According to DFT (r2SCAN), Ir3Si (space group I4/mcm) (-2% biaxial strain in the (110) plane) has an E<sub>strain</sub> of 21.28 meV per atom and a mean in-plane stress σ<sub>∥</sub> (positive = tensile) of -12.52 GPa.
According to MACE-MPA-0 (machine-learned potential), Co<sub>3</sub>MoSi<sub>4</sub> (space group No. 146) (+1.5% biaxial strain parallel to (10-10)) has an E<sub>strain</sub> of 6.025 meV per atom and a mean in-plane stress σ<sub>∥</sub> (positive = tensile) of 5.324 GPa.
At the PET-OMat-S (machine-learned potential) level, Ir<sub>6</sub>CrMo (space group No. 123) (ε = -4.5% along [100], all other strain components zero) shows an E<sub>strain</sub> of 63.21 meV per atom and a stress along the uniaxial loading direction (positive for tension) of -34.12 GPa.
At the PET-OMAD-S+D3(BJ) (machine-learned potential) level, Ga<sub>2</sub>STe<sub>2</sub> (space group No. 44) (under biaxial strain of +1.5% in the (100) plane, other dimensions fixed) shows an E<sub>strain</sub> of 3.295 meV per atom and a mean in-plane stress σ<sub>∥</sub> (positive = tensile) of 1.300 GPa.
According to HISS, CuCaO<sub>2</sub> (space group No. 65) (-1.5% biaxial strain parallel to (010)) has an E<sub>strain</sub> of 5.244 meV per atom and a mean in-plane stress σ<sub>∥</sub> (positive = tensile) of -4.931 GPa.
At the MACE-MPA-0 (machine-learned potential) level, γ-TiAl (space group P4/mmm) (+1.5% uniaxial strain along [110]) shows an E<sub>strain</sub> of 1.222 meV per atom and a stress along the uniaxial loading direction (positive for tension) of 1.635 GPa.
At the DFT (PBEsol) level, Zn<sub>3</sub>Hg<sub>3</sub>Se<sub>4</sub>Te<sub>2</sub> (space group No. 8) (+1.6% biaxial strain parallel to (100)) shows an E<sub>strain</sub> of 2.796 meV per atom and a mean in-plane stress σ<sub>∥</sub> (positive = tensile) of 1.047 GPa.
At the MACE-MPA-0 (machine-learned potential) level, Rh<sub>2</sub>NpGe<sub>2</sub> (space group No. 139) (uniaxial [001] strain of +1.5%) shows an E<sub>strain</sub> of 1.608 meV per atom and a stress along the uniaxial loading direction (positive for tension) of 1.915 GPa.